According to DFT (r2SCAN), a Zn atom (bonded to 5 O; to 4 O without the defect; 3.74 Å from the defect) at interstitial H (charge -1; as H on metal; nearest metals Zn at 1.6 Å, Zn at 1.7 Å, Zn at 2.0 Å, Zn at 2.7 Å and Zn at 3.4 Å) in amorphous Ga-Zn oxide (Ga:Zn = 1:2) (remark: such values missed their lab check; a learned potential made the glass; usually not the lowest form at this charge) has a ⁶⁷Zn NMR quadrupolar coupling parameter C_Q of 10.2 MHz and an EFG tensor asymmetry of 0.38.
According to HSE06 on r²SCAN geometries, a Zn atom (bonded to 4 O; 3.02 Å from the defect) at an O vacancy with one H 2.3 Å away (charge -1; as H on metal; the missing O was bonded to 1 Ga and 3 Zn; the metals nearest to the vacant site are Zn at 1.3 Å, Ga at 1.5 Å, Zn at 2.0 Å, Zn at 2.4 Å and Zn at 3.5 Å) in Ga-Zn-O in the amorphous phase (Ga:Zn at. ratio 1:5) (remark: such values missed their lab check; a learned potential made the glass; metals trap two of the electrons, and in HSE06 such forms are almost never as stable as charge +1) has a ⁶⁷Zn NMR quadrupolar coupling parameter C_Q of 11.3 MHz.
According to DFT (r2SCAN), a Zn atom (bonded to 4 O; 2.91 Å from the defect) at an O vacancy (charge +2; the missing O was bonded to 1 In and 3 Zn; nearest metals Zn at 2.1 Å, Zn at 2.3 Å, In at 2.6 Å, Zn at 2.9 Å and Zn at 2.9 Å) in In-Zn-O in the amorphous phase (In:Zn at. ratio 1:2) (remark: such values missed their lab check; a learned potential made the glass) has a ⁶⁷Zn NMR quadrupolar coupling parameter C_Q of 35.6 MHz and an EFG tensor asymmetry of 0.01.
At the LAK on r²SCAN geometries level, a Zn atom (bonded to 4 O; 2.42 Å from the defect) at interstitial H (charge -1; as a hydroxyl; nearest metals Zn at 2.2 Å, Zn at 2.3 Å, Zn at 2.4 Å, Zn at 2.4 Å and Zn at 2.5 Å) in In-Zn-O in the amorphous phase (In:Zn at. ratio 1:5) (remark: such values missed their lab check; a learned potential made the glass; metals trap two of the electrons, and in HSE06 such forms are almost never as stable as charge +1; includes a lasting rearrangement of the glass; the sign means little, as η is near 1) shows a ⁶⁷Zn NMR quadrupolar coupling parameter C_Q of 9.3 MHz.
According to HSE06 on r²SCAN geometries, a Zn atom (bonded to 4 O at 1.94 to 2.06 Å) in Ga-Zn-O in the amorphous phase (Ga:Zn at. ratio 1:1) (quenched structure 6, no defects) (remark: such values missed their lab check; a learned potential made the glass) has a ⁶⁷Zn NMR quadrupolar coupling parameter C_Q of -14.5 MHz.